* manganese orthostannate (Cmmm): HSE06 calculated direct band gap 3.146 eV, maximum spin magnetic moment on a single atom 4.471 μB
* ScZrTaO6 (P4_2nm): ωB97X calculated direct band gap 10.48 eV
* SrCa3S4 (P4/mmm): AK13 calculated direct band gap 4.020 eV
* Al4NPAs2 (P-4m2), on the lattice of Ga4NPAs2: HSE06 calculated direct band gap 1.374 eV